Within ωB97M-V//ωB97X-D3(BJ), the gas-phase ligand exchange ZnCl2 + BH3 → ZnHCl + BH2Cl (remark: not checked against measurements) is found to have a reaction enthalpy ΔH_r (298 K) of 9.5 kJ mol⁻¹, a reaction Gibbs free energy (T = 100 °C, p = 1 bar) of 3.0 kJ mol⁻¹, a reaction Gibbs free energy (T = 200 °C, p = 1 bar) of 1.1 kJ mol⁻¹, a reaction Gibbs free energy (T = 300 °C, p = 1 bar) of -1.0 kJ mol⁻¹ and a reaction Gibbs free energy (T = 400 °C, p = 1 bar) of -3.1 kJ mol⁻¹.